Simulation summary

- α-cristobalite SiO2(101) with 4.9 single silanols per nm², surface O atom (bonded to Si, and to Hf of the adsorbate; 0.4 Å below the adsorbate-free surface's top heavy atom) beside the adsorbed product of the step O-Hf(C5H5)(NMe2)2* + H2 → O-HfH(C5H5)(NMe2)* + HNMe2 (earlier: HfCp(NMe2)3 binds at O-H and loses NMe2 as HNMe2), coverage 0.61 per nm²: PBEsol ΔSCF on r2SCAN+rVV10 geometries (remark: its lab check passed, but had no case like this; the product may have lower forms) O 1s XPS binding energy referred to the vacuum level of the surface before adsorption and calibrated to a single measured peak 536.83 eV, O 1s binding energy shift relative to the substrate peak -1.11 eV